First-principles data

Within DFT-r2SCAN, an O atom (bonded to 1 In, 1 Ga and 1 Zn; 2.75 Å from the defect) at interstitial H (charge -1; as H on metal; nearest metals Ga at 1.5 Å, Zn at 2.5 Å, In at 2.6 Å, Zn at 2.9 Å and In at 3.3 Å) in amorphous InGaZnO4 generated with a cooling rate of 270 K/ps (remark: not checked against measurements; a learned potential made the glass; usually not the lowest form at this charge; without the cell's charged background, about 0.2 eV higher per unit of positive charge; with the core hole its sign may differ) is found to have an initial-state O 1s binding-energy shift (relative to its element's mean in the defect-free film) of -0.24 eV and an initial-state O 1s binding-energy shift (relative to the same atom without the defect) of 0.10 eV.
Within DFT-r2SCAN, an O atom (bonded to 1 In, 1 Ga and 1 Zn; 2.92 Å from the defect) at interstitial H (charge +1; as a hydroxyl; nearest metals In at 2.6 Å, Ga at 2.6 Å, In at 2.6 Å, Ga at 2.6 Å and In at 2.9 Å) in a-In–Ga–Zn–O with cation ratio In:Ga:Zn = 2:1:1 (remark: not checked against measurements; a learned potential made the glass; includes a lasting rearrangement of the glass; without the cell's charged background, about 0.2 eV higher per unit of positive charge; with the core hole its sign may differ) is found to have an initial-state O 1s binding-energy shift (relative to its element's mean in the defect-free film) of 0.00 eV and an initial-state O 1s binding-energy shift (relative to the same atom without the defect) of -0.13 eV.